Calculated properties

Ag5Ga (C2/m)
functional: r2SCAN+rVV10
shear modulus μ: 23 GPa
modulus of elasticity in tension: 63 GPa